orthorhombic Al4Cu2Rh (space group Cmmm) | r2SCAN | E_f -0.54 eV atom⁻¹
tetragonal SnCu2Ni5 (space group I4/mmm) | optB88-vdW (remark: doubtful: it includes the strain energy of another functional's geometry) | E_f -0.05 eV atom⁻¹
monoclinic As2SeOBr2 (space group Pm) | r2SCAN+D3(BJ) | E_f -0.55 eV atom⁻¹
cubic HgPb3Te4 (space group P-43m) | PBEsol | E_f -0.07 eV atom⁻¹
cubic Sn4Au3Ni5Zr4 (space group P-43m) | PBEsol | E_f -0.44 eV atom⁻¹
trigonal Sn4VTe10 (space group P-3m1) | LDA (remark: doubtful: it includes the strain energy of another functional's geometry) | E_f -0.07 eV atom⁻¹
Ti2As (space group Pnma) | PET-OMat-S (machine-learned potential) | E_f -0.85 eV atom⁻¹
monoclinic Hf5LaN4 (space group C2/m) | PBEsol | E_f -1.40 eV atom⁻¹
3R-AgScO2 | LDA (remark: doubtful: it includes the strain energy of another functional's geometry) | E_f -2.53 eV atom⁻¹
orthorhombic Li4Y3Ge4 (space group Immm) | r2SCAN | E_f -0.76 eV atom⁻¹
triclinic C24H12Cl6 (space group P-1) | HSE06+D3(BJ) (remark: doubtful: it includes the strain energy of another functional's geometry) | E_f 0.06 eV atom⁻¹
cubic perovskite TiPbO3 | HSE06 (remark: doubtful: it includes the strain energy of another functional's geometry) | E_f -2.39 eV atom⁻¹; vs experiment: TiPbO3 (macedonite, P4mm): formation enthalpy -1198.7 kJ/mol (298.15 K)
Ba3GeBr2 (space group Immm) | HSE06 (remark: doubtful: it includes the strain energy of another functional's geometry) | E_f -1.56 eV atom⁻¹
Mo2AlN (space group P63/mmc) | HSE06 (remark: doubtful: it includes the strain energy of another functional's geometry) | E_f -0.23 eV atom⁻¹
rhombohedral NaSmO2 (space group R-3m) | MACE-MPA-0 (machine-learned potential) | E_f -2.67 eV atom⁻¹
monoclinic SnSc4GeSe2 (space group P2/m) | vdW-DF3-opt2 | E_f -1.24 eV atom⁻¹